Computed values

Within r2SCAN, Mg3ZnO4 [P4/mmm, #123] is found to have a distance to the next valence band of 0.50 eV. Within r2SCAN, Li2BaZrF8 [I-4, #82] is found to have a distance to the next valence band of 0.00 eV. Within r2SCAN+rVV10, Ba3Se4I2 [C2/c, #15] is found to have a distance to the next valence band of 0.15 eV. Within r2SCAN, CaSc2Se4 [Cmcm, #63] is found to have a distance to the next valence band of 0.09 eV. Ba4SnS5 [I4, #79] was studied in r2SCAN+rVV10, where its distance to the next valence band equals 0.86 eV. C20H12F4N2 [P21/c] was studied in r2SCAN+rVV10, where its distance to the next valence band equals 0.00 eV. Within r2SCAN+rVV10, Sr4AsPCl2 [P2/m] is found to have a distance to the next valence band of 0.01 eV. Within r2SCAN+rVV10, ErAgTe2 [P-42_1m, #113] is found to have a distance to the next valence band of 0.16 eV.